Compound & Case & Functional & Remark & Bulk energy of the parent phase with respect to monoclinic P21/c bulk [meV per cation] \\
\hline
Pca2_1 ZrO$_2$ (001) slab in vacuum (2 cation layers) & polar axis c, with 1 × (F⁻ added on the positive face and O replaced by F on the negative face) per 27 Å² cell, faces named by its polarization as cut & LDA on r2SCAN+rVV10 geometries & not checked against measurements & 40.1 \\